Calculated properties

GdMnSb2O8 [P2] was studied in optB86b-vdW+U+SOC (remark: doubtful: it includes the strain energy of another functional's geometry), where its excess enthalpy over a mechanical mixture of P2/c GdSbO4 and P2/c MnSbO4 equals 62.41 meV atom⁻¹.